Calculated properties

tetragonal Sc2ZrGa2 (#127), (100) surface, 11.4 Å slab
functional: r2SCAN+SOC
work function: 3.61 eV

tetragonal Zn2PBr (#115), neutral P-on-Zn antisite defect, supercell size: 32 atoms
functional: vdW-DF2
net spin moment of the cell: 1 μB
largest spin moment on one atom: 0.614 μB

Hf2CoNi6, (001) film, about 12 Å thick (on the ordered crystal's own axes), with Pt for the outermost Ni
functional: HSE
density of states within about 0.2 eV of the Fermi level: 0.295 states/eV per atom
spin polarisation near the Fermi level: -5.83 %
largest spin moment on one atom: 1.941 μB

tetragonal Nb2Ni (#140), Zr replacing Nb, sublattice concentration 1/16
functional: GGA-PBEsol
substitution energy: -0.14 eV

trigonal KRhTe2 (#164), (10-10) surface, 10.6 Å slab
functional: GGA-PBEsol
surface energy: 0.48 J/m²

LuScV2O8 (I-4)
functional: GGA-PBEsol
volume: 10.8 Å³ per atom

tetragonal Ti2V2Ir (#139)
functional: DFT-LDA
density of states within about 0.2 eV of the Fermi level: 1.017 states/eV per atom

orthorhombic CdZnO2 (#33), (100) surface, 8.8 Å slab
functional: HSE
surface energy: 0.84 J/m²